First-principles data

| crystal | symmetry | case | theory | remark | calculated lowest direct bandgap [eV] | experiment |
|---|---|---|---|---|---|---|
| lakargiite (calcium zirconium trioxide) | - | (001) surface plane, 11.1 Å film | LDA | - | 3.866 | - |
| cesium hexafluoroaurate(V) (CsAuF₆) | R-3m, No. 166 | (11-20) surface plane, 16.1 Å film | HSE06 | - | 4.647 | - |
| CsIF(110) slab | I4/mmm, No. 139 | 6.2 Å film | HSE06 | - | 3.456 | - |
| MgCuAs(11-20) slab | P3m1, No. 156 | 4.1 Å film | r2SCAN | - | 0.907 | - |
| CdO | - | (110) film, about 11 Å thick | PBEsol | doubtful: the gap is so narrow that the bands may be crossed or inverted | 0.887 | - |
| Sr₂Ca₂Bi₂S(100) slab | I4/mmm, No. 139 | 5.2 Å film | HSE06 | - | 1.515 | - |
| Cd₃Hg₂Se₅(11-20) slab | R3m, No. 160 | 4.3 Å film | HSEsol | - | 2.319 | - |
| geikielite (magnesium titanium trioxide) | - | - | HISS | - | 6.205 | band gap 3.7 eV (geikielite) |